Simulation summary

vdW-DF2 run on LaPdGe2Si, (100) film, about 11 Å thick (on the ordered crystal's own axes), with Y for the outermost La finished: density of electronic states g(E) within roughly 0.2 eV on either side of the Fermi level = 0.350 states/eV per atom
AM05 run on MnNi₃ (space group P6₃/mmc, No. 194) finished: density of electronic states g(E) within roughly 0.2 eV on either side of the Fermi level = 1.437 states/eV per atom, degree of spin polarisation around E_F = 4.06 %, largest on-site spin moment = 2.938 μB [measured: MnNi3 (Cu3Au type, ordered, Pm-3m): ordered moment 3.18 μB (for Mn, 298 K, neutron diffraction)]
LDA run on GaPd₂Y, (100) film, thickness ~7 Å, Al replacing the outermost Ga atoms finished: density of electronic states g(E) within roughly 0.2 eV on either side of the Fermi level = 0.642 states/eV per atom
PBEsol run on RhY₆Zn₅ (010) (space group Cmmm, No. 65), film thickness 7.4 Å finished: density of electronic states g(E) within roughly 0.2 eV on either side of the Fermi level = 0.893 states/eV per atom
r2SCAN run on FeLaRuSi₂ (100) (space group I-4m2, No. 119), film thickness 8.2 Å finished: density of electronic states g(E) within roughly 0.2 eV on either side of the Fermi level = 0.591 states/eV per atom, degree of spin polarisation around E_F = 1.52 %, largest on-site spin moment = 2.754 μB
r2SCAN run on Ru2ZnO6 (space group P42/mnm), (101) surface, 8.1 Å film finished: density of electronic states g(E) within roughly 0.2 eV on either side of the Fermi level = 0.495 states/eV per atom
r²SCAN+rVV10 run on ReS₂Se₂W (space group Cm, No. 8) finished: density of electronic states g(E) within roughly 0.2 eV on either side of the Fermi level = 0.430 states/eV per atom
r2SCAN run on Mg₃ScY₂ (space group P4/mmm, No. 123) finished: density of electronic states g(E) within roughly 0.2 eV on either side of the Fermi level = 1.117 states/eV per atom